According to HSE06, an O atom (bonded to 2 Si at 1.59 to 1.60 Å with an angle of 147°; 3.1 Å into the amorphous SiO2 from the Si/SiO2 interface at the channel's lower face) in a stack of La-doped HfO2/SiO2/Si(001) (remark: one small model of the interface) has a ground-state intrinsic atomic orbital charge q_IAO of O of -0.93 e.

At the HSE06 level, an O atom (bonded to 2 Si at 1.62 to 1.73 Å with an angle of 126°; 2.3 Å from the defect's centre; 0.4 Å into the Si from the interface) at interstitial H (charge -1; 2.5 Å into the Si from the interface) in a stack of SiO2 on Si(001) (model 2) (remark: one small model of the interface) shows a ground-state intrinsic atomic orbital charge q_IAO of O of -0.93 e.

At the HSE06 level, an O atom (bonded to 2 Si at 1.60 to 1.61 Å with an angle of 148°; 5.7 Å into the amorphous SiO2 from the interface) in a stack of amorphous SiO2 on an amorphous InGaZnO4 substrate (structural model 2) (remark: one small model of the interface) shows a ground-state intrinsic atomic orbital charge q_IAO of O of -0.93 e.

At the HSE06 level, an O atom (bonded to 2 Si at 1.60 to 1.61 Å with an angle of 142°; 6.7 Å into the amorphous SiO2 from the interface) in a stack of monoclinic HfO2(001) on amorphous SiO2 (remark: one small model of the interface) shows a ground-state intrinsic atomic orbital charge q_IAO of O of -0.93 e.